DFT results

(11$\bar{2}$) CeTeO$_5$ surface [C2/c] | r²SCAN | surface formation energy 0.8 J/m^2
La2CoC [Immm], (001) surface | r²SCAN | surface formation energy 0.5 J/m^2
(110) Sr$_2$NbO$_4$ surface [I4/mmm] | r²SCAN | surface formation energy 1.0 J/m^2
(100) TlBrCl surface [Fmm2] | r²SCAN | surface formation energy 0.1 J/m^2
(100) Tb$_2$TeS$_2$ surface [Pnma] | r²SCAN | surface formation energy 0.5 J/m^2
(10$\bar{3}$) Ca$_3$CoNb$_2$O$_9$ surface [P2$_1$/c] | r²SCAN | surface formation energy 1.2 J/m^2
(102) Na$_5$AsSe$_4$Br$_2$ surface [Amm2] | r2SCAN+rVV10 | surface formation energy 0.3 J/m^2
(01$\bar{1}$5) In$_3$Te$_2$ surface [R$\bar{3}$m] | r²SCAN | surface formation energy 0.2 J/m^2
(121) orthorhombic dysprosium orthoaluminate surface | r2SCAN+rVV10 | surface formation energy 2.0 J/m^2
Cu2ZnSiTeSe3 [Cm], (001) surface | r²SCAN (remark: may be polar) | surface formation energy 0.9 J/m^2
(11$\bar{2}$2) 14H-carborundum surface | r²SCAN (remark: may be polar) | surface formation energy 3.3 J/m^2 [measured: SiC (hexagonal, P63mc): mean surface energy 3 J/m²]
PuPd8 [I4/mmm], (211) surface | r²SCAN | surface formation energy 1.6 J/m^2
(001) Fe$_5$Co surface [P4/mmm] | r²SCAN | surface formation energy 2.6 J/m^2
GeTeSe [P21/m], (20-1) surface | r2SCAN+rVV10 | surface formation energy 0.3 J/m^2
(110) TlFeBr$_3$ surface [Pnma] | r2SCAN+rVV10 | surface formation energy 0.3 J/m^2
(20$\bar{1}$) HgGa$_2$Se$_3$ surface [P2$_1$/m] | r²SCAN | surface formation energy 0.1 J/m^2
HfMnCo4 [F-43m], (311) surface | r²SCAN | surface formation energy 2.5 J/m^2
(110) SrNdCrO$_4$ surface [I4mm] | r²SCAN | surface formation energy 1.4 J/m^2
(001) Tl$_2$Cu$_2$SnTe$_4$ surface [Ibam] | r2SCAN+rVV10 (remark: perhaps lowered by a distortion) | surface formation energy 0.3 J/m^2
(10$\bar{1}$0) CaLuHg$_6$ surface [P$\bar{6}$m2] | r²SCAN | surface formation energy 0.6 J/m^2
(100) La$_2$Bi$_4$O$_9$ surface [C2] | r2SCAN+rVV10 | surface formation energy 0.2 J/m^2
(120) YGaN$_2$ surface [Pmc2$_1$] | r²SCAN | surface formation energy 1.3 J/m^2
(101) NdBr$_2$Cl surface [Pm] | r2SCAN+rVV10 | surface formation energy 0.3 J/m^2
Mn3TeO6 [R-3], (11-20) surface | r²SCAN | surface formation energy 0.8 J/m^2
Cu2SnSe2S [Cc], (010) surface | r²SCAN | surface formation energy 0.4 J/m^2
(0001) LuSnSbO$_6$ surface [P312] | r²SCAN | surface formation energy 1.4 J/m^2
Mn6Si2B [P-62m], (21-30) surface | r²SCAN | surface formation energy 2.1 J/m^2
(10$\bar{1}$1) Hf$_3$TaAl$_2$C$_2$ surface [P3m1] | r²SCAN | surface formation energy 2.2 J/m^2
(11$\bar{2}$0) Mg$_6$Se$_5$S surface [P31m] | r²SCAN | surface formation energy 0.5 J/m^2
(101) Rb$_4$PbP$_2$Se$_8$ surface [Ibam] | r2SCAN+rVV10 | surface formation energy 0.3 J/m^2
(031) ErMnAl surface [Imma] | r²SCAN | surface formation energy 1.6 J/m^2
(10$\bar{1}$0) TiMoAs$_2$ surface [P$\bar{3}$m1] | r²SCAN | surface formation energy 1.3 J/m^2